{"compound": "hexagonal boron nitride", "system": "Mg_B–Hᵢ center, at the measured lattice, charge 0, atom: N with 2 B at 1.39 to 1.40 Å and 1 Mg at 1.91 Å, 1.6 Å from the defect", "method": "r²SCAN ΔSCF", "remark": "such values missed their lab check", "N 1s BE shift vs. pristine crystal [eV]": -2.23, "N 1s initial-state CLS vs. defect-free bulk [eV]": -2.15, "final-state contribution to the N 1s core-level shift relative to the perfect crystal [eV]": -0.08}
{"compound": "reaction Zr(N(CH3)2)3(Cp)* → Zr(N(CH3)2)3* + (Cp)* on Si-terminated ZrSi2(021) (axes c < a < b)", "method": "harmonic transition-state theory on RPBE//rev-vdW-DF2", "remark": "the path may rise further; only an estimate, as no saddle converged", "log10 of the reverse rate constant in s⁻¹ at 300 °C, per site at unit coverages": 6.0, "log10 of the reaction probability per incident gas molecule at 300 °C": -19.1}
{"compound": "otherwise H-covered Si(001)-2×1", "system": "reaction Ga(CH3)2* + H* → GaCH3* + CH4(g) (elimination from an adsorbed fragment; the group's CH3 leaves with the other site's H) at neighbouring atoms of two dimers in one row (Ge-Ga(CH3)2 and Ge-H), 2.36 nm² cell", "method": "r²SCAN+rVV10", "zero-point-energy contribution to the activation barrier [eV]": -0.04, "ZPE correction to the reaction energy, to the separated products [eV]": 0.06}
{"compound": "amorphous phase of In-Ga-Zn-O with 1:2:1 cation stoichiometry", "system": "O atom (bonded to 3 In; 1.58 Å from the defect) at interstitial H (charge +1; as a hydroxyl; nearest metals Ga at 2.3 Å, Ga at 2.6 Å, In at 2.7 Å, Ga at 2.8 Å and In at 3.0 Å)", "method": "LAK on r²SCAN geometries", "remark": "such values missed their lab check; a learned potential made the glass; the sign means little, as η is near 1", "C_Q (e²qQ/h) of ¹⁷O [MHz]": -2.25}
{"compound": "ZB indium phosphide", "system": "P_In center, charge +1, spin 1/2, about C3v symmetry, nucleus: In with 4 P at 2.55 to 2.57 Å, 2.57 Å from the atom with the most spin, mean of 3 alike", "method": "PBEsol on HSE06 geometries", "remark": "its structure isn't quite that of the measured centre", "N↑ − N↓ in the atom's Voronoi cell [electrons]": 0.017}
{"compound": "Ruddlesden-Popper Sr4Ti3O10 with 1 Pb for Sr in 2 formula units", "system": "stress-free, space group P1, the ideal Ruddlesden-Popper cell's axes a ≤ b, single domain at 0 K and fixed strain", "method": "GGA-PBEsol", "remark": "the same calculation in r2SCAN+rVV10 missed its lab check; a very soft mode makes the permittivity uncertain along one axis; functionals disagree over twofold along one direction; the cell is polar, so this may be a frozen ferroelectric's response", "directionally averaged static relative permittivity εr": 310, "static εr (E ∥ a)": 620, "static dielectric constant along b": 246, "static dielectric constant along c": 60.9}
{"compound": "S diffusion along the Σ9 (221)[1-10] symmetric tilt grain boundary in fcc Ir", "method": "GGA-PBEsol", "remark": "the same calculation in r2SCAN missed its lab check", "Q along [11̄0] (formation + migration) [eV]": 0.85, "Q along [114̄] (formation + migration) [eV]": 2.89, "activation energy in the easiest direction minus the bulk value [eV]": -2.17, "minimum Qgb plus segregation energy, relative to lattice diffusion [eV]": -3.65}
{"compound": "N diffusion along the Σ5 (210)[001] symmetric tilt grain boundary in bcc W", "method": "r²SCAN", "remark": "this method missed its lab check", "Em(N_i) along [001] [eV]": 0.99, "Em(N_i) along [12̄0] [eV]": 2.01}
{"compound": "monoclinic HfO2", "space_group": "P21/c", "system": "P on O's site, threefold O site, charge +1, P relaxed off the site, like an interstitial beside a vacancy, no free-carrier scattering, 1e20 defects/cm³, averaged over directions", "method": "PBEsol (partly with r²SCAN force constants) + T-matrix and Boltzmann transport", "remark": "the same calculation in r2SCAN missed its lab check on dopants that give free carriers; the defect's scattering is probably a little low; the host's anharmonic force constants fit less well than usual", "κL reduction at 300 K [%]": 25, "additional thermal resistivity at 300 K [m K/kW]": 25}
{"compound": "Ti₂CN", "space_group": "I4₁/amd", "system": "interstitial Pt (Ptᵢ) diffusion, chemically ordered alloy", "method": "optB86b-vdW on r²SCAN geometries", "remark": "not checked against measurements", "migration energy along [100] [eV]": 1.45, "barrier to long-range 3D migration [eV]": 1.63, "formation energy of the highest transition state for Pt migration, referenced to bulk Pt [eV]": 10.47, "energy of the true interstitial relative to the lowest-energy configuration, in which it occupies a host site [eV]": 1.08, "direct interstitial hopping barrier (no intermediate substitutional configuration) [eV]": 0.38}
{"compound": "hydrogen transfer from adsorbed CHCHCHC to the Si-terminated (101̄1) surface of hexagonal MoSi₂ to form adsorbed CCHCHC", "method": "optB88-vdW//rev-vdW-DF2", "remark": "the same calculation in rev-vdW-DF2 missed its lab check; the surface itself rearranges; a much lower path may exist", "barrier height from the adsorbed reactant to the transition state [eV]": 1.01}
{"compound": "ruthenium", "space_group": "P6₃/mmc", "system": "randomly distributed substitutional Ta on Ru sites, concentration of 6.2 per 100 host sites", "method": "r²SCAN on PBEsol geometries", "approximate Ru share of the projected DOS at the Fermi level [%]": 95, "approximate Ta share of the projected DOS at the Fermi level [%]": 5}